Simulation summary

Within r2SCAN, BaCu2GaSn (space group P4/nmm, #129) is found to have a ρλ along the worst axis of 62.1 ×10⁻¹⁶ Ω m².
Mg3CuGe2 (space group Pnma, #62) was studied in r2SCAN, where its ρλ along the worst axis equals 28.5 ×10⁻¹⁶ Ω m².
Within r2SCAN, Sc6Ir5Ge (space group Immm, #71) is found to have a ρλ along the worst axis of 25.2 ×10⁻¹⁶ Ω m².
Pt5SiSb (space group P4/mmm, #123) was studied in r2SCAN, where its ρλ along the worst axis equals 20.5 ×10⁻¹⁶ Ω m².